formula	case	functional	remark	result
WF6 on clean tetragonal SrTiO3(001) with an outermost SrO layer	molecular adsorption, coverage 0.83 nm⁻²	r2SCAN+rVV10	not checked against measurements; the real surface's reconstruction is left out	electronic adsorption energy ΔE_ads, exothermic negative -4.57 eV
MoF6 on Si0.5Ge0.5(100) where every dimer has OH on its Si atom and H on its Ge atom, these alternating sides along the row	molecular adsorption, coverage 0.82 nm⁻²	RPBE-D3//r2SCAN+rVV10	not checked against measurements; the gap nearly closes, so it's sensitive to the cell and method; one random arrangement of the alloy; at best metastable, as a reacted form is lower in r2SCAN+rVV10	electronic adsorption energy ΔE_ads, exothermic negative -0.88 eV
SiH3CH3 on Si-terminated NbSi2(10-12) with a preadsorbed N(CH3)2 density of 3.9 × 10¹⁴ cm⁻²	1.53 nm² surface supercell	RPBE//rev-vdW-DF2	the same calculation in rev-vdW-DF2 missed its lab check on clean surfaces; an adsorbed state may be short-lived	adsorbate binding energy (negative = attractive) 0.23 eV
AlCl3 adsorbed on Al-terminated RuAl(100) precovered with 1.9 dmbd per nm²	1.61 nm² cell, dmbd: 2,3-dimethylbutadiene	optB88-vdW//rev-vdW-DF2	the same calculation in rev-vdW-DF2 missed its lab check on clean surfaces	adsorbate binding energy (negative = attractive) -2.58 eV
MeOH adsorbed on β-Si3N4(0001) with 6.0 Si-H and 6.0 NH per nm²	molecular adsorption, coverage 0.67 nm⁻²	RPBE-D3//r2SCAN+rVV10	not checked against measurements	electronic adsorption energy ΔE_ads, exothermic negative -0.47 eV
H2O(ad) on a Mo(110) slab preloaded with 2.3 C5H4Et groups per nm²	1.75 nm² surface supercell	rev-vdW-DF2	this method missed its lab check on clean surfaces	adsorbate binding energy (negative = attractive) -0.31 eV
C2H4 adsorbed on the clean Ti(0001) surface	molecular adsorption, coverage 0.84 nm⁻²	vdW-DF2	the same calculation in r2SCAN+rVV10 missed its lab check; at best metastable, as a reacted form is lower in r2SCAN+rVV10	electronic adsorption energy ΔE_ads, exothermic negative -1.49 eV
Rh(MeCp)(chd) adsorbed on Rh(211) precovered with 11.2 H per nm²	1.78 nm² cell, chd: 1,3-cyclohexadiene	rev-vdW-DF2	this method missed its lab check on clean surfaces; an adsorbate's ring lies on the surface, and has nearly left its metal	adsorbate binding energy (negative = attractive) -2.36 eV; change in adsorbate binding energy from the clean surface (positive = weakened, negative = strengthened) 0.79 eV
Ru(chd)(CO)3 adsorbed on Ru(10-15) precovered with 5.9 O per nm²	1.69 nm² cell, chd: 1,3-cyclohexadiene	r2SCAN+rVV10//rev-vdW-DF2	the same calculation in rev-vdW-DF2 missed its lab check on clean surfaces; a ligand is bound by another atom than usual; the layer rearranges into a higher form than its reference, and a lower one may exist; an adsorbed state may be short-lived; the search may have missed a lower arrangement of the layer	adsorbate binding energy (negative = attractive) -3.02 eV
adsorbed Al(CH3)3 on IrAl(110) (mixed Al/Ir termination, CH3 precoverage 7.8 nm⁻²)	1.02 nm² surface supercell	rev-vdW-DF2	this method missed its lab check on clean surfaces; an adsorbed state may be short-lived	adsorbate binding energy (negative = attractive) -0.49 eV
PH3 adsorbed on graphite(0001)	coverage 0.77 per nm², intact	RPBE-D3//r2SCAN+rVV10	not checked against measurements	electronic adsorption energy ΔE_ads, exothermic negative -0.20 eV
AlH3(N(CH3)3) adsorbed on Ir(111) precovered with 2.5 Me-amd per nm²	1.61 nm² cell, Me-amd: N,N'-dimethylacetamidinate	r2SCAN+rVV10//rev-vdW-DF2	the same calculation in rev-vdW-DF2 missed its lab check on clean surfaces; it may split as it lands	adsorbate binding energy (negative = attractive) -4.20 eV
acetic acid adsorbed on AlN(10-10), with one OH on each top Al and one H on each top N	molecular adsorption, coverage 1.08 nm⁻²	rev-vdW-DF2//r2SCAN+rVV10	not checked against measurements; the surface is metastable, as it has a lower form	electronic adsorption energy ΔE_ads, exothermic negative -0.78 eV
N2H4 at the mono-Cl-terminated Si(111) surface, one Cl per topmost Si	molecular adsorption, coverage 0.87 nm⁻²	rev-vdW-DF2//r2SCAN+rVV10	not checked against measurements	electronic adsorption energy ΔE_ads, exothermic negative -0.18 eV
AlH(CH3)Cl adsorbed on Al/Cu-terminated η2-CuAl(001) (axes b < c < a)	-	RPBE//rev-vdW-DF2	the same calculation in rev-vdW-DF2 missed its lab check	adsorbate binding energy (negative = attractive) -1.37 eV; formation energy referenced to solid Al and gas-phase CH4, HCl and H2 -1.36 eV
Co(iPr-amd)2 adsorbed on Co/Si-terminated CoSi(100) precovered with 1.9 N(CH3)2 per nm²	1.56 nm² cell, iPr-amd: N,N'-diisopropylacetamidinate	r2SCAN+rVV10//rev-vdW-DF2	the same calculation in rev-vdW-DF2 missed its lab check on clean surfaces; the energy of spin polarization is rev-vdW-DF2's; close to its periodic image, so may depend on the cell's size; the slab's lower magnetic state isn't used; may be bound too weakly, as this method favours another spin	adsorbate binding energy (negative = attractive) -2.51 eV; change in adsorbate binding energy from the clean surface (positive = weakened, negative = strengthened) 1.48 eV